compound, symmetry, system, theory, remark, result
CoTa4Si, No. 124, -, DFT-r2SCAN, -, heat of formation -0.41 eV per atom
ordered Cs0.5Na2.5Bi, No. 156, -, DFT-PBEsol, -, bulk modulus K 13 GPa
SnSi5C2Ge4, No. 1, "neutral Si-site vacancy (site 4 of 5), vs. pure elements, 24 atoms/cell", AM05, doubtful: it includes the strain energy of another functional's geometry, energy of formation -0.48 eV
Cs2SeF2Cl4, No. 139, "Bi dopant on a Se site, on 1 of 4 sublattice sites", DFT-PBEsol, -, net spin magnetic moment per cell 1 μB; largest atomic spin magnetic moment 0.131 μB